Relaxed structures from a DFT study of an In vacancy near the interface of Al2O3 on In-terminated InP(001)

They can include metastable forms and reference structures, such as a clean host or a free molecule. Learned potentials proposed many of the starting structures, and made any amorphous part.

A periodic cell (Al116H4In111O196P96, charge -1), relaxed in HSE06:
523
Lattice="11.8136 11.8136 0 -11.8136 11.8136 0 0.3338 0.4991 31.6408" pbc="T T T"
In -5.397 5.703 0.018
In -5.397 17.508 0.021
O -3.957 10.819 0.103
O 7.833 10.812 0.097
In -11.329 11.94 0.081
In 0.489 11.947 0.076
In -2.851 3.064 0.165
In 2.725 3.314 0.243
In -0.325 6.296 0.175
In -2.843 14.873 0.162
In 2.731 15.129 0.241
In -0.315 18.101 0.173
In -5.753 11.837 0.44
In 6.046 11.843 0.428
In -2.916 9.211 0.89
In 8.886 9.205 0.87
In -8.903 9.092 0.978
In 2.905 9.095 0.973
P 4.5 4.73 1.568
P 4.5 16.551 1.567
P -1.542 4.646 1.704
P -4.409 13.577 1.707
P 7.395 13.577 1.703
P -1.538 16.454 1.702
P 1.519 1.701 1.821
P 1.348 7.414 1.844
P -4.515 7.471 1.773
P 7.296 7.464 1.768
P 10.603 10.749 1.845
P 1.517 13.519 1.819
P 1.351 19.225 1.843
P -1.2 10.756 1.859
P -7.284 10.623 2.038
P 4.523 10.625 2.035
In -0.019 3.179 3.192
In 3.043 6.063 3.222
In -2.866 12.101 3.214
In 8.941 12.096 3.201
In -0.024 14.988 3.198
In -5.933 15.063 3.156
In 5.876 15.065 3.154
In 3.042 17.878 3.227
In -2.988 6.08 3.263
In 0.019 9.096 3.319
In -2.986 17.888 3.256
In 0.014 20.909 3.307
In -5.862 8.973 3.369
In 5.947 8.969 3.359
In -8.863 12.126 3.384
In 2.943 12.125 3.383
P -1.473 1.751 4.743
P -4.457 4.625 4.739
P 1.522 4.604 4.678
P -1.476 7.567 4.717
P 7.471 10.547 4.673
P -4.339 10.553 4.686
P -7.301 13.571 4.741
P 4.504 13.573 4.738
P -4.448 16.433 4.74
P 1.517 16.418 4.678
P -1.476 19.377 4.706
P -7.413 7.57 4.787
P 4.403 7.565 4.784
P -10.291 10.54 4.781
P 1.523 10.544 4.795
P -1.472 13.565 4.765
In -0.001 0.222 6.191
In -2.961 3.178 6.227
In 2.975 3.167 6.214
In -5.895 6.105 6.237
In 0.047 6.097 6.164
In 5.925 6.099 6.233
In -2.916 9.07 6.206
In 8.893 9.062 6.191
In -5.846 12.017 6.177
In -0.004 12.031 6.216
In 5.963 12.012 6.16
In 2.966 14.98 6.214
In 0.042 17.913 6.161
In -8.846 9.079 6.273
In 2.974 9.074 6.274
In -2.962 14.995 6.25
P 1.498 1.679 7.666
P -1.444 4.648 7.661
P 4.449 4.624 7.695
P -4.41 7.609 7.676
P 1.483 7.571 7.687
P 7.408 7.602 7.673
P -1.454 10.526 7.701
P 10.356 10.533 7.662
P -7.341 10.569 7.682
P 4.488 10.558 7.678
P -4.415 13.482 7.71
P 1.498 13.494 7.681
P 7.395 13.483 7.677
P -1.446 16.478 7.678
P 4.427 16.451 7.692
P 1.476 19.386 7.685
In 0.006 3.14 9.145
In -2.91 6.133 9.14
In 8.873 11.998 9.142
In 5.905 14.962 9.147
In 2.981 6.107 9.153
In -0.001 9.02 9.188
In -5.891 9.074 9.164
In 5.939 9.068 9.171
In -8.853 12.021 9.164
In -2.936 11.998 9.181
In 2.976 12.008 9.155
In -5.906 14.959 9.187
In 0.017 14.977 9.153
In 2.962 17.926 9.169
In -2.912 17.963 9.165
In -0.009 20.858 9.155
P 1.488 4.64 10.597
P 4.471 7.56 10.623
P 1.499 10.507 10.612
P 7.417 10.531 10.643
P -1.437 13.48 10.622
P 4.44 13.489 10.626
P 10.347 13.465 10.596
P -4.388 16.458 10.603
P 1.476 16.467 10.638
P 7.388 16.481 10.561
P 4.45 19.394 10.63
P 1.46 22.344 10.605
P -1.442 7.53 10.698
P -4.419 10.523 10.655
P -7.403 13.497 10.667
P -1.47 19.429 10.694
In 8.857 14.987 12.01
In 2.922 3.198 12.117
In 5.98 6.116 12.114
In -2.957 9.02 12.133
In 2.942 8.992 12.081
In -5.889 12.028 12.121
In 0.023 11.973 12.103
In 5.949 12.03 12.103
In 11.758 11.954 12.117
In -2.914 14.98 12.073
In 2.959 14.977 12.086
In 5.971 17.942 12.105
In 2.926 20.858 12.056
In 0.07 6.039 12.191
In 8.876 9.112 12.201
In 0.012 17.922 12.153
P 1.27 1.792 13.527
P 4.49 4.622 13.547
P -7.45 10.54 13.509
P 4.455 10.473 13.471
P -4.38 13.527 13.541
P 1.491 13.492 13.54
P 7.404 13.565 13.503
P 4.477 16.441 13.533
P -1.353 4.375 13.576
P -1.506 10.537 13.561
P -1.434 16.392 13.61
P 1.474 19.438 13.627
P -4.348 7.506 13.656
P 1.521 7.562 13.651
P 7.443 7.557 13.652
P 10.245 10.645 13.729
P -0.464 2.64 14.674
In 3.025 11.987 14.904
In -8.94 12.078 14.932
In -0.153 8.962 15.048
In -5.892 9.123 14.985
In 5.979 9.162 15.033
In -5.891 14.941 15.039
In 5.976 15.009 15.038
In 3.04 17.931 14.98
In 3.048 6.037 15.09
In -2.893 12.109 15.07
In -0.082 14.793 15.111
In -2.915 17.813 15.118
In -0.148 20.824 15.078
In -2.76 5.975 15.163
In 9.089 12.603 15.199
P 1.362 10.657 16.326
P 1.585 4.404 16.356
P -4.547 10.725 16.441
P 7.359 10.792 16.384
P -7.147 13.162 16.398
P 4.687 13.22 16.378
P 1.651 16.279 16.36
P 1.32 22.49 16.427
P 4.561 7.591 16.509
P 4.563 19.348 16.504
P -4.401 16.328 16.624
P 7.537 16.283 16.634
P -1.301 7.422 16.689
P -1.318 13.247 16.69
P -1.373 19.189 16.689
In -2.981 9.076 17.477
In 2.872 9.1 17.544
In 8.804 9.12 17.536
In 2.854 20.821 17.546
In 8.976 14.163 17.632
In -8.711 14.633 17.585
In 3.103 14.624 17.625
In -5.389 6.357 17.91
In -5.465 18.235 17.915
In -2.893 14.676 18.045
In 0.497 17.691 18.028
In 1.641 5.718 18.364
O 1.472 7.768 18.426
In -5.716 12.099 18.418
In 6.081 12.053 18.375
O 1.374 19.554 18.39
H -1.64 3.08 18.648
O -4.507 8.072 18.572
O 7.315 8.075 18.613
In 1.009 11.769 18.586
In -10.635 11.707 18.753
O 1.56 13.769 18.803
O 1.618 1.911 18.871
O 7.766 13.089 19.102
O -4.048 13.198 19.137
O 4.429 15.142 19.123
O -9.055 10.324 19.221
O 2.666 10.403 19.201
O -7.421 15.139 19.167
H -2.211 15.801 19.183
O -3.198 10.199 19.351
O 8.605 10.199 19.397
O 3.337 5.984 19.725
O 4.393 12.513 19.742
O 3.406 17.828 19.652
O -6.156 10.217 19.817
O 5.592 10.185 19.815
O -7.42 12.5 19.772
O 0.645 16.465 19.82
Al 0.864 8.341 19.923
Al -4.665 9.257 19.879
Al 7.111 9.274 19.909
O 6.09 17.622 19.943
Al 0.856 20.138 19.918
O 0.789 4.599 19.965
Al 4.607 4.804 20.016
O -0.623 9.231 19.999
Al 4.603 16.642 19.961
O -5.789 17.669 19.95
O -0.618 21.062 19.997
O -0.206 11.67 20.241
Al 1.104 14.757 20.182
Al 1.151 2.881 20.263
Al -1.766 10.676 20.33
Al -7.763 10.852 20.333
Al 3.985 10.88 20.297
O -0.18 23.48 20.285
Al 10.054 10.685 20.358
Al 4.41 14.069 20.701
Al -7.423 14.043 20.752
O 0.026 7.078 20.903
Al -3.859 13.245 20.936
Al 7.967 13.242 20.885
O -0.04 18.888 20.851
O -0.372 2.462 21.026
O 2.291 8.379 21.027
O -0.396 14.29 20.983
O 2.266 20.159 21.014
O -5.563 14.015 21.135
O 6.272 14.021 21.09
Al 3.11 18.633 21.123
Al 3.095 6.854 21.225
O 2.566 14.782 21.19
O 2.612 2.916 21.277
O -2.282 12.3 21.307
O 9.543 12.296 21.31
Al 0.458 5.5 21.429
O -4.669 8.229 21.378
O 7.137 8.242 21.402
Al 0.443 17.316 21.355
Al -5.619 6.701 21.501
Al 6.2 6.712 21.527
O 8.547 14.9 21.631
O -7.063 15.848 21.603
O 4.742 15.839 21.554
Al -0.987 8.432 21.652
O -2.336 9.689 21.734
O -3.288 14.894 21.683
Al -0.996 20.246 21.652
O 9.486 9.687 21.751
Al -0.443 12.618 21.814
Al 11.37 12.617 21.858
O -8.622 10.657 21.974
O 3.182 10.693 21.973
Al -1.556 3.257 22.106
O -4.512 11.967 22.126
O 7.306 11.974 22.105
Al -1.561 15.079 22.096
Al -5.098 15.489 22.131
Al 6.724 15.499 22.081
O 2.105 17.467 22.081
O 4.544 18.744 22.128
O 2.13 5.663 22.167
O 4.556 6.923 22.153
O 4.278 13.036 22.317
O -0.929 16.737 22.339
O -0.933 4.916 22.366
O -7.533 12.972 22.357
O -4.894 17.262 22.548
O 6.916 17.262 22.537
Al 3.065 4.072 22.614
Al 2.135 9.318 22.573
O -10.573 12.717 22.59
O 1.234 12.742 22.557
Al 3.054 15.898 22.552
Al 2.137 21.095 22.555
O -2.06 7.432 22.673
Al -3.465 8.622 22.732
Al 8.351 8.627 22.747
O 0.31 9.154 22.668
O -2.064 19.244 22.677
O 0.312 20.951 22.67
Al -5.857 12.892 22.809
Al 5.961 12.916 22.765
Al -2.875 11.493 22.988
Al 8.927 11.501 22.992
Al -8.956 12.132 23.021
Al 2.864 12.19 22.972
O -0.992 11.518 23.259
O 10.814 11.509 23.276
O -0.855 2.32 23.445
O -0.856 14.149 23.432
O 6.51 14.509 23.532
Al -1.618 6.033 23.635
O -5.321 14.496 23.576
Al -1.608 17.84 23.621
O 2.836 8.11 23.728
O 1.579 15.568 23.738
O 2.835 19.919 23.724
O 1.579 3.746 23.77
O 4.114 16.578 23.844
O 4.123 4.758 23.893
O -3.361 10.012 23.922
O 8.443 10.021 23.93
Al 1.011 13.881 23.947
Al 3.78 18.385 23.943
Al 1.024 2.054 23.973
Al 3.767 6.566 24
Al -0.041 10.289 24.011
Al -0.035 22.095 24.01
O -4.29 7.725 24.064
O 7.523 7.73 24.074
O -3.017 12.932 24.134
O 8.793 12.938 24.133
Al -4.617 6.017 24.237
O 1.779 10.351 24.233
O 1.794 22.17 24.219
Al -4.607 17.836 24.25
O -2.923 5.21 24.446
O -2.914 17.025 24.445
O 2.772 13.083 24.526
O -0.147 6.375 24.578
O -5.688 12.253 24.587
O 6.113 12.273 24.557
O -9.038 13.069 24.557
O -0.143 18.188 24.571
Al -4.506 13.55 24.795
Al 7.298 13.567 24.769
Al 1.143 16.933 24.85
Al 1.133 5.12 24.873
O 5.247 6.847 24.901
O 5.246 18.645 24.881
Al -1.562 13.46 25.076
Al 10.248 13.458 25.086
Al 2.366 8.967 25.213
Al 2.374 20.777 25.205
Al -3.696 8.972 25.334
Al 8.114 8.979 25.345
O 0.222 1.45 25.422
O 2.564 5.976 25.386
O -0.847 9.589 25.411
O 0.224 13.259 25.401
Al -6.805 16.409 25.409
Al 4.985 16.439 25.38
O -5.063 16.598 25.425
O 6.735 16.594 25.413
O 2.577 17.782 25.364
O -0.841 21.4 25.411
O -5.501 9.585 25.628
O 6.31 9.597 25.635
O -2.408 7.614 25.767
O -2.409 19.432 25.772
Al -3.348 4.142 25.902
Al -0.493 7.789 25.872
Al -3.334 15.955 25.903
Al -0.49 19.6 25.867
O -1.65 3.336 25.973
Al 6.04 11.29 26.038
O -1.642 15.148 25.966
Al -6.441 8.166 26.063
Al 5.371 8.18 26.078
Al -5.765 11.27 26.066
Al -8.149 13.243 26.081
Al 3.658 13.259 26.052
O -7.236 14.813 26.145
O 4.559 14.835 26.118
O -4.025 14.325 26.239
O 7.778 14.322 26.225
O 3.687 8.769 26.336
O 1.216 20.141 26.345
O 3.693 20.575 26.329
O 1.211 8.326 26.354
O 1.003 16.122 26.434
O 1 4.307 26.455
O -2.115 12.299 26.487
O 9.695 12.296 26.488
O 4.538 11.868 26.729
O -7.269 11.85 26.755
O -3.249 9.743 26.921
O 8.569 9.742 26.93
Al -1.576 10.542 26.887
Al 10.241 10.54 26.889
Al 0.72 1.001 27.01
O 4.464 5.349 27.026
Al 0.719 12.813 26.992
O 4.462 17.177 27.018
Al 2.586 5.108 27.149
Al 2.585 16.926 27.129
Al -0.442 3.609 27.241
O -0.744 6.558 27.196
Al -2.51 6.661 27.243
O 0.218 11.2 27.238
Al -0.431 15.424 27.23
O -0.74 18.371 27.192
Al -2.504 18.475 27.245
O 0.217 23.013 27.242
O -5.27 7.471 27.255
O 6.549 7.475 27.261
O -9.453 13.276 27.319
O 2.357 13.283 27.296
O -3.193 5.066 27.44
O -4.908 12.11 27.418
O 6.897 12.11 27.403
O -3.181 16.877 27.442
Al -3.414 13.121 27.588
Al 8.39 13.12 27.581
Al 2.57 8.116 27.726
Al 2.574 19.93 27.721
Al -7.034 15.482 27.899
Al 4.775 15.492 27.876
O -0.311 2.016 28.05
O -0.305 13.831 28.038
O 1.906 6.455 28.105
O 1.908 18.27 28.09
Al 5.535 6.345 28.271
Al -4.157 8.872 28.276
Al 7.666 8.867 28.284
Al 5.529 18.161 28.27
O 3.04 3.818 28.372
O -1.008 9.44 28.418
O 3.036 15.637 28.355
O -1.002 21.247 28.418
O 4.145 7.589 28.506
Al -6.45 12.207 28.542
Al 5.359 12.22 28.524
Al 0.26 17.967 28.55
O 4.139 19.403 28.513
Al 0.254 6.153 28.556
O -6.96 13.918 28.636
O 4.849 13.927 28.614
O -5.671 16.456 28.63
O 6.133 16.46 28.627
O -2.981 7.485 28.672
O -5.706 9.694 28.677
O 6.125 9.688 28.699
O -3.26 14.511 28.748
O 8.54 14.512 28.737
O -2.975 19.292 28.678
O -0.162 4.451 28.817
O 1.984 9.556 28.83
Al 0.391 10.396 28.769
O -0.151 16.264 28.808
O 1.986 21.37 28.829
Al 0.391 22.206 28.772
Al 3.033 13.771 28.929
Al -3.948 16.081 28.91
Al 7.855 16.082 28.908
O -2.626 12.147 29.04
O 9.175 12.146 29.039
Al -8.778 13.763 28.953
O -8.142 11.97 29.341
O 3.669 11.973 29.32
Al -1.179 13.065 29.412
Al 10.624 13.058 29.418
Al -6.659 8.566 29.575
Al 5.157 8.561 29.579
Al -1.799 8.413 29.68
Al -1.789 20.219 29.682
O -0.34 7.126 29.816
O -3.321 9.561 29.768
O 8.507 9.558 29.776
O -0.33 18.936 29.814
O -5.75 7.085 29.948
Al 3.01 10.529 29.949
O -0.045 11.738 29.895
O -0.051 23.546 29.898
O 6.058 7.074 29.953
Al -8.806 10.522 29.957
Al -3.8 11.219 29.983
Al 7.997 11.212 29.975
O -5.387 12.064 30.025
O 6.417 12.073 30.012
O 1.701 2.165 30.141
O 1.71 13.984 30.13
Al 0.534 3.504 30.178
Al 0.544 15.323 30.171
O -3.734 4.828 30.626
O -3.728 16.639 30.628
O -0.947 2.509 30.721
O -7.674 9.383 30.705
O 4.136 9.383 30.701
O -0.935 14.327 30.717
H -7.587 14.848 30.85
H 4.236 14.848 30.854
O 1.252 4.742 31.207
O 1.259 16.559 31.202
O -1.456 8.433 31.436
O -9.726 10.842 31.411
O 2.094 10.853 31.405
O -1.45 20.235 31.439
